| Formula | Space group | Functional | N(EF) [per eV per atom] |
|---|---|---|---|
| PtCu2Au5 | Pbam | DFT (r2SCAN) | 0.29 |
| orthorhombic Bi₃Te | Pmmn, no. 59 | r2SCAN+rVV10 | 0.67 |
| hexagonal Ir₂Sc | P6₃/mmc, no. 194 | DFT (r2SCAN) | 0.34 |
| orthorhombic Zr₃Sc₁₃ | Amm2, no. 38 | DFT (r2SCAN) | 0.84 |
| tetragonal FeYSi₃ | I4mm, no. 107 | DFT (r2SCAN) | 0.38 |
| orthorhombic Al₇Fe₅Zr | Imm2, no. 44 | DFT (r2SCAN) | 0.42 |
| orthorhombic Sn₃AgSr₂ | Fmmm, no. 69 | DFT (r2SCAN) | 0.24 |
| triclinic IrMgLa₃ | P1̄, no. 2 | DFT (r2SCAN) | 0.87 |